First-principles data

## ordered NiGa0.5Al0.5 (110) (Fm-3m, No. 225), 8.1 Å thick film
PET-MAD-S 1.6 (machine-learned potential) results
surface formation energy: 1.44 J m⁻²

## ordered Ga0.5Al0.5N (11-20) (P3m1, No. 156), 6.3 Å thick film
DFT (PBE) results
surface formation energy: 1.88 J m⁻²

## wurtzite AlN (P63mc), (11-20) surface, 4.7 Å film
DFT (PBEsol) results
remark: doubtful: it includes the strain energy of another functional's geometry
surface formation energy: 2.47 J m⁻²

## Al2CS (R3m), (11-20) surface, 8.6 Å film
DFT (PBE) results
surface formation energy: 1.17 J m⁻²

## ordered Zr0.5Ti0.5PtSi (100) (Pmn21, No. 31), 5.8 Å thick film
PET-MAD-S 1.6+D3(BJ) (machine-learned potential) results
surface formation energy: 2.75 J m⁻²

## orthorhombic sodium fluoborate (001), 6.9 Å thick film
PBE+D3(BJ) results
remark: doubtful: it includes the strain energy of another functional's geometry
surface formation energy: 0.22 J m⁻²

## Heusler Ni2MnSn (Fm-3m), (110) surface, 6.3 Å film
PET-OMat-S (machine-learned potential) results
surface formation energy: 1.29 J m⁻²

## Ni3S2 (R32), (0001) surface, 14.0 Å film
DFT (PBE) results
remark: doubtful: it includes the strain energy of another functional's geometry
surface formation energy: 1.20 J m⁻²

## zirconium nickel tin half-Heusler (110), 8.6 Å thick film
DFT (PBEsol) results
surface formation energy: 2.08 J m⁻²

## In4NP2As (11-20) (R3m, No. 160), 6.1 Å thick film
DFT (PBE) results
surface formation energy: 0.49 J m⁻²

## ordered Hf0.5Zr0.5O2 (010) (Pc, No. 7), 10.5 Å thick film
DFT (PBE) results
remark: doubtful: it includes the strain energy of another functional's geometry
surface formation energy: 1.11 J m⁻²

## SrPd2Ge2 (100) (I4/mmm, No. 139), 4.4 Å thick film
DFT (r2SCAN) results
remark: doubtful: it includes the strain energy of another functional's geometry
surface formation energy: 0.96 J m⁻²

## CoAg (P-6m2), (11-20) surface, 6.7 Å film
PET-OMat-S (machine-learned potential) results
surface formation energy: 0.95 J m⁻²

## 1T-nickel ditelluride (11-20) (P-3m1, No. 164), 5.8 Å thick film
SevenNet-0 (machine-learned potential) results
surface formation energy: 0.39 J m⁻²

## L10 CoNi (110) (P4/mmm, No. 123), 10.3 Å thick film
PET-OMat-S (machine-learned potential) results
surface formation energy: 2.50 J m⁻²

## Co2NiSi6 (100) (I4/mmm, No. 139), 3.8 Å thick film
r2SCAN+rVV10 results
remark: doubtful: it includes the strain energy of another functional's geometry
surface formation energy: 1.95 J m⁻²

## PtSeTe (11-20) (P3m1, No. 156), 9.8 Å thick film
PET-OMat-S (machine-learned potential) results
surface formation energy: 0.81 J m⁻²

## SnCd2F6 (100) (I4/mmm, No. 139), 7.9 Å thick film
DFT (PBE) results
surface formation energy: 0.30 J m⁻²

## Sc5N4P (001) (I4/m, No. 87), 9.5 Å thick film
DFT (LDA) results
remark: doubtful: it includes the strain energy of another functional's geometry
surface formation energy: 0.94 J m⁻²

## epsilon-Ti2N (P42/mnm), (100) surface, 12.4 Å film
PET-MAD-S 1.6 (machine-learned potential) results
surface formation energy: 2.97 J m⁻²

## RuNiAl4 (11-20) (R-3m, No. 166), 6.1 Å thick film
PET-OMat-S (machine-learned potential) results
surface formation energy: 1.37 J m⁻²

## Li3InGa (11-20) (R3m, No. 160), 11.5 Å thick film
RPBE results
surface formation energy: 0.64 J m⁻²

## barium tellurite (001) (P21/m, No. 11), 20.3 Å thick film
DFT (r2SCAN) results
surface formation energy: 0.21 J m⁻²

## ordered Sc0.75Al0.25N (11-20) (R-3m, No. 166), 6.2 Å thick film
DFT (r2SCAN) results
surface formation energy: 2.62 J m⁻²